Simulation summary

Task: estimate the PET-OMat-S (machine-learned potential) result for HfTiVSi2Ge (Pmmn, No. 59).
Answer: Γ-point frequency of the computational cell's topmost phonon branch 375.7 cm⁻¹

Q: What does GFN1-xTB (tight binding) give for In6P4SbAs (Pm)?
A: The Γ-point frequency of the computational cell's topmost phonon branch is 343.2 cm⁻¹.

Task: estimate the PET-OMat-S (machine-learned potential) result for BaYAuTe3 (Cmcm, No. 63).
Answer: Γ-point frequency of the computational cell's topmost phonon branch 155.2 cm⁻¹

Task: estimate the SevenNet-0 (machine-learned potential) result for K4Ag3AuC8 (Fmmm, No. 69).
Answer: Γ-point frequency of the computational cell's topmost phonon branch 1986 cm⁻¹ and KAgC2–KAuC2 mixing energy (P42/mmc endmembers as reference) -0.254 meV per atom

Q: What does r2SCAN meta-GGA give for Zn3CdHg2O6 (Cm, No. 8)?
A: The Γ-point frequency of the computational cell's topmost phonon branch is 668.2 cm⁻¹ and the Cd2HgO3–Zn2HgO3 mixing energy (R-3m endmembers as reference) is 21.16 meV per atom.

Task: estimate the PET-MAD-S 1.6 (machine-learned potential) result for Nb6AsPS12 (Pm).
Answer: Γ-point frequency of the computational cell's topmost phonon branch 476.0 cm⁻¹

Task: estimate the PET-MAD-S 1.6 (machine-learned potential) result for CuAu5Ag2In6Sn2 (Fmm2, No. 42).
Answer: Γ-point frequency of the computational cell's topmost phonon branch 162.7 cm⁻¹ and Au3AgIn3Sn–Cu3AgIn3Sn mixing energy (Pmm2 endmembers as reference) 10.96 meV per atom

Task: estimate the MACE-MPA-0 (machine-learned potential) result for ordered Ba0.5Sr0.5PdPb3 (Amm2, No. 38).
Answer: Γ-point frequency of the computational cell's topmost phonon branch 135.0 cm⁻¹ and SrPdPb3–BaPdPb3 mixing energy (I4mm endmembers as reference) 0.560 meV per atom

Task: estimate the SevenNet-0+D3(BJ) (machine-learned potential) result for ordered Cd0.5Hg0.5Se0.25Te0.125S0.625 (Cm, No. 8).
Answer: Γ-point frequency of the computational cell's topmost phonon branch 267.6 cm⁻¹ and Cd2Hg2SeTe3–Cd2Hg2SeS3 mixing energy (P3m1 endmembers as reference) 0.857 meV per atom

Task: estimate the MACE-MPA-0+D3(BJ) (machine-learned potential) result for ordered Sr0.25Ca0.75ZrO3 (P-42m, No. 111).
Answer: Γ-point frequency of the computational cell's topmost phonon branch 817.6 cm⁻¹

Task: estimate the DFT (PBEsol) result for Sc3AlAs4S16 (I-4, No. 82).
Answer: Γ-point frequency of the computational cell's topmost phonon branch 455.9 cm⁻¹

Task: estimate the DFT (PBEsol) result for ordered Na1.5Li0.5CO3 (P-6m2, No. 187).
Answer: Γ-point frequency of the computational cell's topmost phonon branch 1449 cm⁻¹

Q: What does MACE-MPA-0 (machine-learned potential) give for Cs2TaVCl12 (P2/m, No. 10)?
A: The Γ-point frequency of the computational cell's topmost phonon branch is 354.2 cm⁻¹ and the CsVCl6–CsTaCl6 mixing energy (C2/m endmembers as reference) is 2.275 meV per atom.

Task: estimate the SevenNet-0 (machine-learned potential) result for Ca3ScTi2O9 (P-3m1, No. 164).
Answer: Γ-point frequency of the computational cell's topmost phonon branch 810.0 cm⁻¹

Q: What does PET-OMat-S (machine-learned potential) give for CoPd2Ge5Sb3 (P1)?
A: The Γ-point frequency of the computational cell's topmost phonon branch is 273.6 cm⁻¹.

Task: estimate the DFT (PBEsol) result for PbGeO4 (Pnc2).
Answer: Γ-point frequency of the computational cell's topmost phonon branch 689.1 cm⁻¹, PbO2–GeO2 mixing energy (Pbcn endmembers as reference) 70.45 meV per atom, Hill shear modulus 39.80 GPa, aggregate Young's modulus Y (VRH) 110.5 GPa, Poisson's ratio νH in the Hill approximation 0.389 and longitudinal acoustic velocity (polycrystalline average) 5.117 km/s